| Formula | Case | Method | Remark | Result |
|---|---|---|---|---|
| Se_S/V_S complex (vacancy on the opposite side of the layer) in free-standing monolayer 2H-WS2 | - | dielectric-dependent range-separated hybrid r2SCAN | such values missed their lab check | (0/-) acceptor level above the valence band 2.29 eV; (0/-) acceptor level below the conduction band 0.64 eV; vacuum-referenced (0/-1) charge transition level -4.14 eV |
| 4H-silicon carbide | complex of a Cl-for-C substitution and an As-for-Si substitution, on the hexagonal site of C and the hexagonal site of Si, net spin 1 μB at charge +1 and 0 μB at charge 0 | HSE06 | depends on the cell's size; such values missed their lab check | emission linewidth at 0 K for hole capture by the 0 charge state 0.47 eV |
| protonolysis reaction Ta(CH3)2(NH2)Cl2(g) + NH3(g) → Ta(CH3)(NH2)2Cl2(g) + CH4(g) | - | ωB97M-V//ωB97X-D3(BJ) | this method missed its lab check on activation energies | activation enthalpy at 298 K relative to the separated reactants on the singlet surface 52.5 kJ/mol |
| substitutional Mg on Cu sites at the (112)[1-10] symmetric tilt grain boundary of θ-phase CuAl2 | substituting on the most compressed Cu site, one solute atom per 0.83 nm² | r2SCAN | not checked against measurements | segregation energy relative to a substitutional site in bulk CuAl2 (negative = favorable segregation) 0.03 eV |